* Bi4O4TeSe [Cmmm, No. 65]: GGA-PBE (remark: doubtful: it includes the strain energy of another functional's geometry) E_mix (ref. Bi2O2Se and Bi2O2Te, both I4/mmm) 8.211 meV atom⁻¹